Calculated properties

amorphous phase of In-Ga-Zn-O with 1:1:4 cation stoichiometry, O atom (bonded to 4 Zn; 3.89 Å from the defect) at interstitial H (charge -1; as H on metal; nearest metals In at 1.8 Å, Ga at 2.4 Å, Zn at 2.6 Å, Zn at 2.7 Å and Ga at 3.3 Å); DFT (r2SCAN) (remark: such values missed their lab check; a learned potential made the glass; usually not the lowest form at this charge); ¹⁷O quadrupole coupling C_Q (eQV_zz/h): 2.33 MHz; quadrupolar asymmetry parameter ηQ: 0.75
amorphous phase of In-Ga-Zn-O with 1:1:2 cation stoichiometry, O atom (bonded to 2 In and 1 Ga at 1.85 to 2.15 Å), pristine, quenched model 2; DFT (r2SCAN) (remark: such values missed their lab check; a learned potential made the glass); ¹⁷O quadrupole coupling C_Q (eQV_zz/h): 4.31 MHz; quadrupolar asymmetry parameter ηQ: 0.63
amorphous phase of In-Ga-Zn-O with 3:1:2 cation stoichiometry, O atom (bonded to 2 Ga and 2 Zn at 1.86 to 2.08 Å), pristine, quenched model 2; r²SCAN with semicore states (remark: such values missed their lab check; a learned potential made the glass); ¹⁷O quadrupole coupling C_Q (eQV_zz/h): -3.34 MHz
amorphous InZnO_x (In/Zn = 1/3), O atom (bonded to 1 In and 3 Zn; 3.37 Å from the defect) at an O vacancy (charge +2; the missing O was bonded to 3 In and 1 Zn; nearest metals In at 2.0 Å, In at 2.2 Å, In at 2.6 Å, Zn at 2.8 Å and Zn at 2.9 Å); LAK on r²SCAN geometries (remark: such values missed their lab check; a learned potential made the glass; includes a lasting rearrangement of the glass; the sign means little, as η is near 1); ¹⁷O quadrupole coupling C_Q (eQV_zz/h): -3.76 MHz
amorphous Ga-Zn oxide (Ga:Zn = 2:1), O atom (bonded to 3 Ga at 1.84 to 1.92 Å), defect-free, quenched sample 1; DFT (r2SCAN) (remark: such values missed their lab check; a learned potential made the glass); ¹⁷O quadrupole coupling C_Q (eQV_zz/h): 5.97 MHz; quadrupolar asymmetry parameter ηQ: 0.30
low-density a-InGaZnO₄ model with ρ = 5.53 g·cm⁻³, O atom (bonded to 1 Ga and 2 Zn at 1.81 to 1.95 Å), pristine, quenched model 3; HSE06 on r²SCAN geometries (remark: such values missed their lab check; a learned potential made the glass); ¹⁷O quadrupole coupling C_Q (eQV_zz/h): 5.21 MHz
amorphous GaZnO_x (Ga/Zn = 5/1), O atom (bonded to 2 Ga and 1 Zn; 3.15 Å from the defect) at an O vacancy (charge +2; the missing O was bonded to 3 Ga; nearest metals Ga at 2.3 Å, Ga at 2.3 Å, Ga at 2.6 Å, Ga at 2.8 Å and Ga at 3.5 Å); LAK on r²SCAN geometries (remark: such values missed their lab check; a learned potential made the glass); ¹⁷O quadrupole coupling C_Q (eQV_zz/h): 3.85 MHz
amorphous Ga-Zn oxide (Ga:Zn = 1:5), O atom (neighbours Zn at 1.89 Å (which has 3 O), Zn at 1.98 Å (4 O), Zn at 2.06 Å (4 O), Zn at 2.17 Å (3 O); 3.3 Å from the defect) at an O vacancy holding one H (charge -1; as H on metal; the missing O was bonded to 4 Zn; nearest metals Zn at 1.7 Å, Zn at 2.1 Å, Zn at 2.2 Å, Zn at 2.7 Å and Ga at 3.1 Å); HSE06 on r²SCAN geometries (remark: such values missed their lab check; a learned potential made the glass; it may ionize in a larger cell; metals trap two of the electrons, and in HSE06 such forms are almost never as stable as charge +1); ¹⁷O quadrupole coupling C_Q (eQV_zz/h): 1.73 MHz; quadrupolar asymmetry parameter ηQ: 0.48
amorphous phase of In-Ga-Zn-O with 1:4:1 cation stoichiometry, O atom (bonded to 3 Ga and 1 Zn at 1.88 to 2.03 Å), pristine, quenched model 1; DFT (r2SCAN) (remark: such values missed their lab check; a learned potential made the glass); ¹⁷O quadrupole coupling C_Q (eQV_zz/h): -2.57 MHz; quadrupolar asymmetry parameter ηQ: 0.80
amorphous phase of In-Ga-Zn-O with 5:1:3 cation stoichiometry, O atom (bonded to 2 In and 2 Zn; 3.25 Å from the defect) at an O vacancy holding one H (charge +1; as H on metal; the missing O was bonded to 2 In and 2 Zn; nearest metals Zn at 1.7 Å, In at 2.5 Å, In at 2.7 Å, Zn at 2.8 Å and Ga at 3.1 Å); LAK on r²SCAN geometries (remark: such values missed their lab check; a learned potential made the glass; includes a lasting rearrangement of the glass); ¹⁷O quadrupole coupling C_Q (eQV_zz/h): 2.40 MHz
amorphous GaZnO_x (Ga/Zn = 1/1), O atom (bonded to 1 Ga and 3 Zn; 3.20 Å from the defect) at an O vacancy holding two H (charge 0; as two H on metals; the missing O was bonded to 2 Ga and 2 Zn; nearest metals Ga at 1.9 Å, Zn at 2.3 Å, Zn at 2.7 Å, Zn at 3.0 Å and Ga at 3.0 Å); HSE06 on r²SCAN geometries (remark: such values missed their lab check; a learned potential made the glass); ¹⁷O quadrupole coupling C_Q (eQV_zz/h): 1.91 MHz
amorphous GaZnO_x (Ga/Zn = 1/2), O atom (bonded to 1 Ga and 3 Zn; 3.80 Å from the defect) (the higher in coupling of 2 such) at interstitial H (charge +1; as a hydroxyl; nearest metals Ga at 2.4 Å, Zn at 2.5 Å, Zn at 2.5 Å, Zn at 2.6 Å and Zn at 2.8 Å); DFT (r2SCAN) (remark: such values missed their lab check; a learned potential made the glass; includes a lasting rearrangement of the glass; the sign means little, as η is near 1); ¹⁷O quadrupole coupling C_Q (eQV_zz/h): 3.44 MHz; quadrupolar asymmetry parameter ηQ: 0.96
amorphous phase of In-Ga-Zn-O with 4:1:1 cation stoichiometry, O atom (bonded to 2 In and 1 Ga; 2.73 Å from the defect) at an O vacancy holding one H (charge -1; as H on metal; the missing O was bonded to 2 In and 1 Ga; nearest metals In at 1.7 Å, In at 1.8 Å, In at 2.1 Å, In at 3.0 Å and In at 3.6 Å); HSE06 on r²SCAN geometries (remark: such values missed their lab check; a learned potential made the glass; it may ionize in a larger cell; metals trap two of the electrons, and in HSE06 such forms are almost never as stable as charge +1); ¹⁷O quadrupole coupling C_Q (eQV_zz/h): -3.78 MHz
non-crystalline In₂O₃, O atom (bonded to 4 In; to 3 In without the defect; 3.78 Å from the defect) at an O vacancy (charge +2; the missing O was bonded to 4 In; nearest metals In at 2.2 Å, In at 2.3 Å, In at 2.3 Å, In at 2.7 Å and In at 3.6 Å); LAK on r²SCAN geometries (remark: such values missed their lab check; a learned potential made the glass; includes a lasting rearrangement of the glass); ¹⁷O quadrupole coupling C_Q (eQV_zz/h): 2.00 MHz
non-crystalline Ga₂O₃, O atom (bonded to 3 Ga at 1.86 to 2.09 Å), pristine, quenched model 1; DFT (r2SCAN) (remark: such values missed their lab check; a learned potential made the glass; the sign means little, as η is near 1); ¹⁷O quadrupole coupling C_Q (eQV_zz/h): -4.81 MHz; quadrupolar asymmetry parameter ηQ: 0.92
amorphous phase of In-Ga-Zn-O with 2:1:1 cation stoichiometry, O atom (bonded to 2 In and 1 Ga; 3.74 Å from the defect) at interstitial H (charge +1; as a hydroxyl; nearest metals Zn at 2.5 Å, In at 2.5 Å, In at 2.6 Å, Ga at 2.7 Å and In at 3.1 Å); HSE06 on r²SCAN geometries (remark: such values missed their lab check; a learned potential made the glass); ¹⁷O quadrupole coupling C_Q (eQV_zz/h): 5.86 MHz
amorphous phase of In-Ga-Zn-O with 10:1:1 cation stoichiometry, O atom (bonded to 4 In at 2.10 to 2.37 Å), pristine, quenched model 1; LAK on r²SCAN geometries (remark: such values missed their lab check; a learned potential made the glass); ¹⁷O quadrupole coupling C_Q (eQV_zz/h): 1.25 MHz
amorphous In-Ga-Zn oxide (In:Ga:Zn = 4:2:3), O atom (bonded to 2 In and 2 Zn; 2.48 Å from the defect) at an O vacancy holding one H (charge +1; as H on metal; the missing O was bonded to 3 In and 1 Zn; nearest metals In at 2.1 Å, In at 2.3 Å, Zn at 2.4 Å, In at 2.7 Å and Zn at 3.1 Å); HSE06 on r²SCAN geometries (remark: such values missed their lab check; a learned potential made the glass); ¹⁷O quadrupole coupling C_Q (eQV_zz/h): 4.05 MHz
amorphous phase of In-Ga-Zn-O with 2:1:2 cation stoichiometry, O atom (bonded to 1 In, 1 Ga and 2 Zn at 1.93 to 2.13 Å), pristine, quenched model 2; HSE06 on r²SCAN geometries (remark: such values missed their lab check; a learned potential made the glass); ¹⁷O quadrupole coupling C_Q (eQV_zz/h): 0.91 MHz
amorphous phase of In-Ga-Zn-O with 2:3:1 cation stoichiometry, O atom (bonded to 1 In and 2 Ga; 2.53 Å from the defect) at interstitial H (charge -1; as a hydroxyl; nearest metals Ga at 2.5 Å, Ga at 2.6 Å, Ga at 2.6 Å, In at 2.9 Å and In at 2.9 Å); DFT (r2SCAN) (remark: such values missed their lab check; a learned potential made the glass; it may ionize in a larger cell; metals trap two of the electrons, and in HSE06 such forms are almost never as stable as charge +1); ¹⁷O quadrupole coupling C_Q (eQV_zz/h): 4.76 MHz; quadrupolar asymmetry parameter ηQ: 0.70
amorphous InZnO_x (In/Zn = 1/2), O atom (neighbours Zn at 2.02 Å (which has 4 O), Zn at 2.06 Å (4 O), Zn at 2.09 Å (4 O), In at 2.12 Å (5 O); 2.34 Å from the defect) at an O vacancy (charge +2; the missing O was bonded to 3 In and 2 Zn; nearest metals Zn at 2.2 Å, In at 2.4 Å, In at 2.4 Å, Zn at 2.4 Å and In at 2.6 Å); DFT (r2SCAN) (remark: such values missed their lab check; a learned potential made the glass); ¹⁷O quadrupole coupling C_Q (eQV_zz/h): 3.50 MHz; quadrupolar asymmetry parameter ηQ: 0.50
amorphous phase of In-Ga-Zn-O with 5:1:6 cation stoichiometry, O atom (bonded to 1 In and 3 Zn; 3.93 Å from the defect) at an O vacancy (charge 0; the missing O was bonded to 2 In and 2 Zn; nearest metals In at 1.4 Å, Zn at 2.2 Å, Zn at 2.6 Å, Zn at 2.6 Å and In at 2.7 Å); LAK on r²SCAN geometries (remark: such values missed their lab check; a learned potential made the glass); ¹⁷O quadrupole coupling C_Q (eQV_zz/h): 2.20 MHz
amorphous InZnO_x (In/Zn = 1/1), O atom (bonded to 3 In and 1 Zn; 3.03 Å from the defect) at an O vacancy holding one H (charge +1; as H on metal; the missing O was bonded to 1 In and 3 Zn; nearest metals Zn at 1.9 Å, Zn at 2.0 Å, Zn at 2.1 Å, Zn at 2.7 Å and In at 3.0 Å); DFT (r2SCAN) (remark: such values missed their lab check; a learned potential made the glass; includes a lasting rearrangement of the glass); ¹⁷O quadrupole coupling C_Q (eQV_zz/h): 2.91 MHz; quadrupolar asymmetry parameter ηQ: 0.70
amorphous InGaO_x (In/Ga = 1/1), O atom (bonded to 2 In and 1 Ga; 3.98 Å from the defect) at interstitial H (charge -1; as H on metal; nearest metals Ga at 1.6 Å, Ga at 2.5 Å, Ga at 2.5 Å, In at 2.9 Å and Ga at 3.2 Å); LAK on r²SCAN geometries (remark: such values missed their lab check; a learned potential made the glass; usually not the lowest form at this charge); ¹⁷O quadrupole coupling C_Q (eQV_zz/h): 5.46 MHz